First-principles data

According to HSE06, substitutional As on the S site (5-fold site) in SrYCuS3 (strontium yttrium copper sulfide) (Cmcm, No. 63) (1/18 substitution) has a theoretical largest gap near EF of 1.809 eV and a theoretical occupied-unoccupied gap of 0.000 eV.
According to PET-OMat-S (machine-learned potential), FeCo4Pd4Pt intermetallic (Pmm2, No. 25) has a Hill shear modulus of 79.97 GPa, a VRH-averaged elastic modulus E of 203.1 GPa, a highest Γ-point phonon frequency of the simulation cell of 221.8 1/cm, an enthalpy of mixing ΔH_mix from the Pmmm end members FeCo4Pt5 and FeCo4Pd5 of -2.462 meV atom⁻¹, a Poisson's ratio νH in the Hill approximation of 0.270 and a vL (polycrystal) of 4.744 km/s.
According to rMS-RPBEl, TiAl3-type Pd3In has an average DOS within approximately ±0.4 eV of the Fermi level of 0.613 states/eV per atom.
At the r²SCAN+rVV10 level, a neutral Cr-on-Nb antisite in Nb2CrMn (P4/mmm) (32-atom cell, from the pure elements) shows an E_f of 1.0 eV.
According to WC, substitutional Au on the Si site in TaSi2 (tantalum silicide) (P3_212, No. 153) (1/18 substitution) has an average DOS within approximately ±0.4 eV of the Fermi level of 0.282 states/eV per atom.
At the r2SCAN level, substitutional Al on the Cu site in CuNi2TeO6 (R3, No. 146) (1/4 substitution) (remark: doubtful) shows a spin polarization near the Fermi level of -96.53 %, a total spin magnetic moment of the cell of 2 Bohr magnetons and a maximum local spin moment of 1.646 Bohr magnetons.
At the BEEF-vdW level, Nb4Ru5Ir intermetallic (P-1, No. 2) shows an average DOS within approximately ±0.4 eV of the Fermi level of 0.717 states/eV per atom.
According to r2SCAN, substitutional Cr on the Au site in Nb3Au2 intermetallic (I4/mmm, No. 139) (1/10 substitution) has an average DOS within approximately ±0.4 eV of the Fermi level of 0.642 states/eV per atom, a spin polarization near the Fermi level of 1.33 %, a total spin magnetic moment of the cell of 4.151 Bohr magnetons and a maximum local spin moment of 3.774 Bohr magnetons.